Simulation summary

We ran PBEsol on the (001) C3NbTa2 surface in Cmcm, No. 63 (6.7-Å-thick slab) and found that its density of states N(E) averaged over approximately EF ± 0.2 eV is 0.356 states/eV per atom. When the (100) LaPd4Sn2 surface in P42/mnm, No. 136 (4.0-Å-thick slab) is calculated with PBEsol, the density of states N(E) averaged over approximately EF ± 0.2 eV is 0.781 states/eV per atom.